Calculated properties

With PBE0-D3(BJ), we obtain for the gas-phase reaction Si(allyl)Me3 → SiMe3 + allyl a minimum Si-C distance to the leaving ligand in the reactant of 1.896 Å, a longest Si-C bond length to the leaving ligand in the reactant of 3.737 Å, a sum of Wiberg-Mayer bond orders to the leaving ligand of 0.87, a relaxed stretching force constant of the bond being broken of 257 N/m, a Σq_Bader over the atoms of the leaving ligand, reactant state of -0.71 e and an electronic dissociation energy to unrelaxed fragments of 379 kJ/mol.